DFT results

At the r²SCAN ΔSCF on r²SCAN+rVV10 geometries level, an O atom (bonded to C; O-C 1.14 Å) of intact adsorbed Ni(CO)4 on uncovered (111) face of copper (coverage 1.14 per nm²) (remark: not checked against measurements) shows an O 1s BE shift, initial-state part (adsorbate-free surface WF added, reference: O bonded to C in gas-phase Ni(CO)4) of 0.57 eV.
At the PBE0-D3(BJ)//ωB97X-D3(BJ) level, the reactant complex of the gas-phase abstraction Co(tmeda)Cl2 + Cl → Co(CH3N(CH2)CH2CH2N(CH3)CH3)Cl2 + HCl (triplet; tmeda: tetramethylethylenediamine) (remark: not checked against measurements) shows an enthalpy at 298 K with respect to the infinitely separated reactants of -105.7 kJ mol⁻¹.
At the PBEsol ΔSCF on HSE06 geometries level, an O atom (bonded to 2 Si at 1.62 to 1.66 Å with an angle of 129°; 5.2 Å from the defect's centre; 0.8 Å into the amorphous SiO2 from the interface) at interstitial H (charge 0; spin moment 1 μB; 0.9 Å into the amorphous SiO2 from the interface) in a stack of SiO2 on Si0.75Ge0.25(001) pseudomorphic to Si (remark: atoms' shifts narrowly missed their lab check; one small model of the interface; the alloy is an ordered stand-in) shows an initial-state component of the O 1s binding-energy shift, referenced to the average peak position inside the pristine a-SiO2 of -0.12 eV and a final-state shift ΔE_FS(O 1s) vs. the mean line inside a-SiO2 without the defect of -1.09 eV.
At the PBEsol ΔSCF on r²SCAN+rVV10 geometries level, a Si atom (bonded to O and 3 C) of intact adsorbed SiMe3(OMe) on monoclinic HfO2(-111) fluorinated to 18.3 F atoms/nm² (coverage 0.76 per nm²) (remark: not checked against measurements; the surface is metastable, as it has a lower form; a bond of the surface opens) shows a core-level Si 2p3/2 binding-energy shift (relative to Si bonded to O and 3 C in gaseous SiMe3(OMe)) of 1.71 eV.
At the TASK level, interstitial H near the interface of SiO2 on the polar faces of GaN (1.2 Å into the GaN from interface 1, the Ga face, (0001), of GaN against SiO2, bonded to 1 N at charge +1, bonded to 1 Ga at charge -1) (remark: one site in one model; its depth differs with its charge; the same calculation in HSE06 missed its lab check) shows a thermodynamic charge transition level ε(+1/-1) referenced to the GaN valence band maximum of 1.14 eV.
According to DD-PBE0, an interstitial O2 molecule in amorphous In-Ga oxide (In:Ga = 1:5) (at a site beside a void where it rests at charge 0 as a triplet O2 molecule, with O bonded to no metal, and O bonded to no metal) (remark: a learned potential made the glass; not checked against measurements, and a related check on crystals missed; one site in one model) has a (2-/0) charge transition level below the CBM of 1.19 eV, a (-/0) charge transition level below the CBM of 0.98 eV and a (2-/-) charge transition level below the CBM of 1.39 eV.
At the r²SCAN+rVV10 level, an unsupported 6-cation-layer (010) slab cleaved from ferroelectric o-HfO2 (Pca21) (polar axis c, 2×1 cell, bare, doped with 2 Y for Hf and 1 O vacancy per 53 Å² cell, dopants in the middle layers) (remark: not checked against measurements; includes the doped film's leaving its phase) shows a mean effective coordination number (ECoN) of Y of 6.85, an average bond length around yttrium of 2.276 angstrom, an avg. Y partial charge (Bader) of 2.24 e, a shortest Y–Y distance of 3.54 angstrom, a shortest Y–V_O distance of 2.18 angstrom and an average bond vector change in regions remote from the dopants of 0.28 angstrom.
At the RPBE//rev-vdW-DF2 level, Cl adatom on Ni-terminated δ-Ni2Si(100) (b < a < c setting) with 2.9 PF3 nm⁻² preadsorbed (1.05 nm² cell) (remark: the same calculation in rev-vdW-DF2 missed its lab check on clean surfaces) shows an adsorbate binding energy (negative = attractive) of -2.91 eV and an adsorption energy difference from the bare surface (positive if weaker) of 0.17 eV.
At the r²SCAN-D4/SMD//B3LYP-D4 level, the oxidative attack of aqueous HO2⁻ on the Si–Ge bond of the Si(GeH3)(OH)2–GeH3 cluster model of SiGe (4 further explicit waters, etchant at 1 mol/L, multistep oxidation) (remark: this method missed its lab check; ωB97M-V's barriers for Ge and SiGe are far above those from measured etch rates) shows an effective activation Gibbs energy at 25 °C (maximum rise above the lowest preceding minimum, reactants included) of 39.2 kJ mol⁻¹ and a log10 of the Eyring rate constant per bond (s⁻¹) at 25 °C and 1 M etchant of 5.9.
At the r²SCAN on HSE06 geometries level, Ga incorporated on the Si sublattice adjacent to As incorporated on the Si sublattice in α-quartz silicon(IV) oxide (charge -1, spin 1/2, about C1 symmetry, nucleus: Si with 4 O at 1.60 to 1.63 Å, 2.96 Å from the atom with the most spin) (remark: this charge is never the stable one) shows a ∫(ρ↑ − ρ↓) dV over the atom's Voronoi cell of 0.000 electrons.
According to rev-vdW-DF2, the reaction C2H2* → 2 CH* on Al/Cu-terminated η2-CuAl(001) (axes b < c < a) has a C–C distance at the transition state (breaking bond) of 2.07 angstrom, a TS imaginary mode frequency with a frozen slab (absolute value) of 287 cm-1, a transition-state net Bader charge of the adsorbate of -2.33 e and a ZPE correction to E_a,fwd of -0.09 eV.
According to DFT-PBEsol, ruthenium diffusing along a symmetric Σ3 (111)[1-10] tilt boundary in FCC iridium (remark: the same calculation in r2SCAN missed its lab check; not relaxed in its magnetic state) has an E_segr vs the solute in its ground-state site in bulk Ir (<0 = bound) of -0.04 eV.
According to PBEsol on r²SCAN+rVV10 geometries, tetragonal (P4mm) PbTiO3(001) sandwiched between short-circuited Cr(001) electrodes (16 cation planes thick, ending in TiO2 below and PbO above, bcc Cr strained to fit the film, abrupt single-domain model, at the bottom electrode) (remark: the same calculation in r2SCAN+rVV10 missed its lab check; carriers spilled into the film in r2SCAN+rVV10, so barriers and fields reflect a pinned band edge, not the interface; sensitive to the k-mesh; includes any change in the interface's bonding) has a Φ_n(P away from electrode) − Φ_n(P toward electrode) of 0.44 eV.
According to detailed balance with unit sticking on r²SCAN+rVV10//rev-vdW-DF2, Ru(CH2CHCHCH2)(PhEt) adsorbed on Ru(0001) (PhEt: ethylbenzene) (remark: the same calculation in rev-vdW-DF2 missed its lab check on binding energies; a bond is so stretched that an adsorbate may be little more than its pieces) has a log10(k_des/s⁻¹) at 200 °C of -25.4, a log10(k_des/s⁻¹) at 300 °C of -17.9 and a log10(k_des/s⁻¹) at 400 °C of -12.6.
According to r²SCAN+rVV10, the reaction MeOH → OMe* + H* (dissociative adsorption) on bare RuO2(110) (1.18 nm² cell) (remark: not checked against measurements; r2SCAN+rVV10's magnetism here may be an artefact) has an E_ads of the unreacted molecule (negative = bound) of -1.69 eV and a ΔE_rxn from the separated reactants to the product of -1.88 eV.
At the rev-vdW-DF2 level, Al(CH3CH(CH2)CH3)2(dmap) adsorbed on Al-terminated NiAl(100) (dmap: 1-dimethylamino-2-propoxide) shows a ΔZPE of adsorption of -0.05 eV, a net QTAIM charge on the adsorbate of -0.72 e, a work function change upon adsorption at one adsorbate per 1.49 nm² of -0.72 eV and a top harmonic vibrational frequency of the adsorbed species of 3032 cm-1.
According to HSE06 on r²SCAN+rVV10 geometries, beryllium and silicon co-doped zinc blende GaN, 4.17 at.% Be and 4.17 at.% Si on the cation sublattice (stress-free, one quasi-random Ga44Be2Si2N48 cell) (remark: not checked against measurements) has a valence band offset relative to the wurtzite phase (anion-aligned) of 0.01 eV and a lowest unoccupied level relative to that of the wurtzite phase, aligned at the anions of -0.21 eV.
At the DFT-r2SCAN level, F in an interstitial position in zirconium(IV) silicate (space group No. 141) (remark: the guest may have taken a host atom's site) shows a Bader charge of the F atom in charge state +1 of -0.89 e.
At the DFT-PBEsol level, (Bi + Ta)-doped rutile TiO2 (16-f.u. cell, Ti sites substituted with 1 Bi and 1 Ta) (lowest arrangement found, stress-free, space group P1, the ideal rutile cell's axes a ≤ b) (remark: not checked against measurements; the rutile cell can't hold a distortion that may lower it; functionals disagree on how polar it is; the cell is polar, so this may be a frozen ferroelectric's response; undoped rutile TiO2 comes out much too soft; includes local shifts around the defects) shows an ionic polarization calculated from formal charges of 7.8 μC/cm².
According to transition-state theory on r²SCAN+rVV10, one adsorbed Pb atom on the bare (100) surface of TiN (remark: this method missed its lab check on barriers; the program warned about an electronic state) has a Γ_hop per path in the easiest direction at 25 °C of 59 s⁻¹, a Γ_hop per path in the easiest direction at 100 °C of 6800 s⁻¹, a Γ_hop per path in the easiest direction at 250 °C of 1.5e+06 s⁻¹ and a Γ_hop per path in the easiest direction at 400 °C of 3e+07 s⁻¹.
At the DD-PBE0 on HSE06 geometries level, Os incorporated on the Ga sublattice in gallium mononitride (charge +2, spin 1/2, about Cs symmetry, nucleus: N with 1 Os at 1.88 Å and 3 Ga at 2.02 to 2.06 Å, 1.88 Å from the atom with the most spin, mean of 2 alike) shows a ¹⁴N isotropic hyperfine coupling constant of -0.07 MHz, a ¹⁴N anisotropic hyperfine constant b (A∥ = a + 2b) of 4.14 MHz, a ¹⁴N NQCC of 0.81 MHz and a ∫(ρ↑ − ρ↓) dV over the atom's Voronoi cell of 0.071 electrons.
At the r²SCAN with HSE06 band edges level, Ba incorporated on the Mg sublattice in rutile magnesium difluoride (in the growth that favours it most, with chemical potentials relative to the elements of -1.15 eV for Ba and 0 eV for Mg) (remark: not converged with the cell's size; not checked against measurements) shows an energy of formation for net charge 0 with the electron chemical potential at the VBM of 2.86 eV.
According to DD-RSH-CAM, Cr incorporated on the In sublattice in InAl3P4 (space group No. 215) (an ordered alloy) (remark: this method missed its lab check on levels) has a ZPL energy for electron capture by the 0 charge state of 1.50 eV, a Franck–Condon shift for electron capture at charge 0 of 0.26 eV, a mean phonon energy E_ph for capture of an electron by the 0 charge state of 41 meV, a lower bound on the HR factor for electron capture at charge 0 of 6.5, a classical electron capture barrier for charge state 0 of 1.45 eV and a luminescence band maximum for radiative capture of an electron by the defect with charge 0 of 1.23 eV.
At the r²SCAN on HSE06 geometries level, an O vacancy adjacent to Ti incorporated on the Mg sublattice in magnesium monoxide (charge 0, spin 1, about C4v symmetry, nucleus: O with 5 Mg at 2.08 to 2.10 Å and 1 Ti at 2.27 Å, 2.27 Å from the atom with the most spin) (remark: in a test radical the isotropic part was over 25% off the all-electron value) shows an a_iso(¹⁷O) of -2.31 MHz and an electron–nuclear dipolar coupling constant T for ¹⁷O (A∥ = A_iso + 2T) of 0.49 MHz.